DFT results

| compound | case | theory | remark | Bader atomic charge of Sn [e] | combined Bader charge of the ligands [e] | outward relaxation of the Sn atom [Å] | shortest Sn-surface bond distance, d_min [Å] | number of surface bonds retained by the Sn atom |
|---|---|---|---|---|---|---|---|---|
| fluorinated (110) surface of rutile SnO2 bearing 9.3 F atoms per nm² | top Sn atom (originally bonded to 5 O and 1 F) carrying 3 H (the surface has 3 F fewer), 1.29 nm² surface cell | r²SCAN+rVV10 | a state may be metastable; sensitive to the slab's thickness | 1.67 | -0.87 | 2.24 | 2.11 | 1 |